DFT results

In-Ga-O in the amorphous phase (In:Ga at. ratio 1:5), Ga atom (bonded to 4 O; 3.30 Å from the defect) at interstitial H (charge -1; as H on metal; nearest metals Ga at 1.6 Å, Ga at 2.3 Å, Ga at 2.4 Å, Ga at 2.9 Å and In at 3.2 Å)
functional: r²SCAN
remark: not checked against measurements; a learned potential made the glass; usually not the lowest form at this charge; without the cell's charged background, about 0.2 eV higher per unit of positive charge; with the core hole its sign may differ
initial-state Ga 1s core-level binding energy shift relative to the Ga average in the defect-free film: -0.09 eV
Ga 1s binding energy shift in the initial-state approximation, relative to the same atom without the defect: 0.01 eV

Ga-Zn-O in the amorphous phase (Ga:Zn at. ratio 2:1), Ga atom (bonded to 5 O; 3.31 Å from the defect) at an O vacancy holding one H (charge -1; as H on metal; the missing O was bonded to 3 Ga; nearest metals Ga at 1.7 Å, Ga at 1.8 Å, Ga at 2.2 Å, Zn at 2.9 Å and Ga at 3.1 Å)
functional: r²SCAN
remark: not checked against measurements; a learned potential made the glass; metals trap two of the electrons; without the cell's charged background, about 0.2 eV higher per unit of positive charge; with the core hole its sign may differ
initial-state Ga 1s core-level binding energy shift relative to the Ga average in the defect-free film: 0.08 eV
Ga 1s binding energy shift in the initial-state approximation, relative to the same atom without the defect: -0.11 eV

Ga-Zn-O in the amorphous phase (Ga:Zn at. ratio 5:1), Ga atom (bonded to 4 O; 3.17 Å from the defect) at an O vacancy holding two H (charge +2; as one H on metal and a hydroxyl; the missing O was bonded to 3 Ga; nearest metals Ga at 1.9 Å, Ga at 2.0 Å, Ga at 2.1 Å, Zn at 3.0 Å and Ga at 3.1 Å)
functional: r²SCAN
remark: not checked against measurements; a learned potential made the glass; without the cell's charged background, about 0.2 eV higher per unit of positive charge; with the core hole its sign may differ
initial-state Ga 1s core-level binding energy shift relative to the Ga average in the defect-free film: -0.06 eV
Ga 1s binding energy shift in the initial-state approximation, relative to the same atom without the defect: 0.13 eV